We ran r2SCAN on a neutral interstitial hydrogen atom in monoclinic Al6CuPd5 (P2/m) (24-atom cell, from the pure elements) (remark: doubtful: it includes the strain energy of another functional's geometry) and found that its ΔEf is 1.03 eV.
When a neutral nickel vacancy defect in tetragonal Ni4Pt4Fe (I4/mmm) (27-atom cell, from the pure elements) is calculated with PBEsol, the ΔEf is 1.71 eV.